{"formula": "monoclinic Zr2Ta", "sg": "C2/m", "xc": "r2SCAN", "remark": "metallic, and in good metals electrons carry most of the heat", "K/μ": 2.54, "longitudinal elastic wave velocity (vl) [km/s]": 4.15, "transverse elastic wave velocity vt [km/s]": 2.11, "average elastic wave velocity vm [km/s]": 2.36, "Debye temperature (ΘD) [K]": 253, "minimum phonon thermal conductivity [W/mK]": 0.60}
{"formula": "SrPb2NpO6", "sg": "R3", "xc": "r2SCAN", "theoretical Eg (direct) [eV]": 2.17, "theoretical band-gap energy (incl. SOC) [eV]": 1.75}
{"formula": "rhombohedral Zn6P5", "sg": "R-3c", "xc": "r2SCAN", "volume-normalised absorption cross-section of a small spherical particle in water over 400–700 nm [μm²/μm³]": 3.8, "volume-normalised absorption cross-section of a small spherical particle in water over 700–1350 nm [μm²/μm³]": 7.2}
{"formula": "triclinic BaAu2SnSeS3", "sg": "P1", "case": "119Sn Mössbauer spectrum", "xc": "r2SCAN+rVV10", "Sn Mössbauer shift δ (w.r.t. CaSnO3 or SnO2) [mm/s]": 1.53, "electric quadrupole splitting at the tin nucleus [mm/s]": 0.14, "Vzz(Sn) [×10²¹ V/m²]": -1.50, "asymmetry parameter η of the Sn EFG tensor": 0.94}
{"formula": "A15 V3Pd", "sg": "Pm-3n", "xc": "r2SCAN", "modulus of elasticity in shear [GPa]": 91.7, "E-modulus [GPa]": 236, "Poisson ratio": 0.29, "mass density [g/cm^3]": 7.79, "B [GPa]": 184, "universal elastic anisotropy (AU)": 0.47}
{"formula": "cubic double perovskite Sr2CaWO6", "xc": "r2SCAN", "electron band mass [m0]": 0.91}
{"formula": "orthorhombic AgTaP2O6(P2O7)", "sg": "P212121", "xc": "r2SCAN", "K/μ": 1.29, "longitudinal elastic wave velocity (vl) [km/s]": 4.29, "transverse elastic wave velocity vt [km/s]": 2.65, "average elastic wave velocity vm [km/s]": 2.92, "Debye temperature (ΘD) [K]": 365, "minimum phonon thermal conductivity [W/mK]": 0.94}
{"formula": "tetragonal SrLa2Cu2O6", "sg": "I4/mmm", "xc": "r2SCAN", "K0 [GPa]": 141}
{"formula": "rhombohedral K3Np3SnS8", "sg": "R-3m", "xc": "r2SCAN+rVV10", "Np 6d contribution to N(EF) in states per eV per Np atom": 0.14, "Np 5f contribution to N(EF) in states per eV per Np atom": 0.88, "Sn 5s contribution to N(EF) in states per eV per Sn atom": 0.35, "Sn 5p contribution to N(EF) in states per eV per Sn atom": 0.015, "S 3p contribution to N(EF) in states per eV per S atom": 0.16}
{"formula": "monoclinic Pd4Pt3Ag2", "sg": "C2/m", "xc": "r2SCAN", "Fermi-level density of states [per eV per atom]": 1.31}
{"formula": "Mg6PdAu2", "sg": "P-3m1", "xc": "r2SCAN", "imaginary part of the interband dielectric function at 0.5 eV": 85, "imaginary part of the interband dielectric function at 0.75 eV": 37, "imaginary part of the interband dielectric function at 1 eV": 18, "imaginary part of the interband dielectric function at 1.25 eV": 19, "imaginary part of the interband dielectric function at 1.5 eV": 19, "imaginary part of the interband dielectric function at 2 eV": 20}
{"formula": "Sc3NiGa2Al3", "sg": "P-62m", "xc": "r2SCAN", "modulus of elasticity in shear [GPa]": 82.5, "E-modulus [GPa]": 196, "Poisson ratio": 0.19, "mass density [g/cm^3]": 4.49, "B [GPa]": 105, "universal elastic anisotropy (AU)": 0.22}
{"formula": "rhombohedral PtCrO2", "sg": "R-3m", "xc": "r2SCAN+U", "mean Bader effective charge QB of Pt [e]": 0.47, "mean Bader effective charge QB of Cr [e]": 1.84, "mean Bader effective charge QB of O [e]": -1.16}
{"formula": "trigonal Ti3NbC2As2", "sg": "P3m1", "xc": "r2SCAN", "imaginary part of the interband dielectric function at 3 eV": 15, "imaginary part of the interband dielectric function at 5 eV": 11}
{"formula": "orthorhombic LaMg2Al10", "sg": "Fmmm", "xc": "r2SCAN", "abs(CQ) for Mg [MHz]": 1.44, "maximum magnesium nuclear quadrupole resonance (NQR) frequency [MHz]": 0.408}
{"formula": "KFeP2O7", "sg": "P21/c", "xc": "r2SCAN+U", "average iron spin moment with its induced spin polarisation included [μB]": 5}
{"formula": "tetragonal Sc4FeCu", "sg": "P4/mmm", "xc": "r2SCAN", "Sc 3d contribution to N(EF) in states per eV per Sc atom": 0.75, "Fe 3d contribution to N(EF) in states per eV per Fe atom": 1.36, "Cu 3d contribution to N(EF) in states per eV per Cu atom": 0.14}
{"formula": "orthorhombic K2LaCdF8", "sg": "Pmmm", "xc": "r2SCAN", "mean Bader effective charge QB of K [e]": 0.90, "mean Bader effective charge QB of La [e]": 2.38, "mean Bader effective charge QB of Cd [e]": 1.54, "mean Bader effective charge QB of F [e]": -0.71}
{"formula": "SrCaMgAg", "sg": "F-43m", "xc": "r2SCAN", "mean Bader effective charge QB of Sr [e]": 1.20, "mean Bader effective charge QB of Ca [e]": 1.25, "mean Bader effective charge QB of Mg [e]": -0.79, "mean Bader effective charge QB of Ag [e]": -1.65}
{"formula": "trigonal Y9In3C2", "sg": "P-3m1", "xc": "r2SCAN", "imaginary part of the interband dielectric function at 0.5 eV": 23, "imaginary part of the interband dielectric function at 0.75 eV": 15, "imaginary part of the interband dielectric function at 1 eV": 19, "imaginary part of the interband dielectric function at 1.25 eV": 22, "imaginary part of the interband dielectric function at 1.5 eV": 19, "imaginary part of the interband dielectric function at 2 eV": 17}
{"formula": "orthorhombic Y2Ni3B6", "sg": "Cmmm", "xc": "r2SCAN", "width of the hyperbolic region [eV]": 0.00, "mean ε2 over 800–2500 nm (interband only, no Drude term)": 36}
{"formula": "Sc2ZnSn", "sg": "P4/mmm", "xc": "r2SCAN", "imaginary part of the interband dielectric function at 3 eV": 15, "imaginary part of the interband dielectric function at 5 eV": 11}
{"formula": "monoclinic Cs5TlCl6", "sg": "C2/m", "xc": "r2SCAN+rVV10", "energy spacing of the two uppermost valence bands [eV]": 0.60}
{"formula": "rhombohedral Rb2NaPu3O12", "sg": "R-3m", "xc": "r2SCAN", "formation energy from the elements [eV atom⁻¹]": -2.34}